Calculated properties

| crystal | case | functional | remark | largest F-Ta-N angle [degrees] |
|---|---|---|---|---|
| gaseous TaF4(NiPr2)⁺ | doublet, cation of: (diisopropylamido)tetrafluorotantalum | ωB97X-D3(BJ) | the ion is at best metastable | 125 |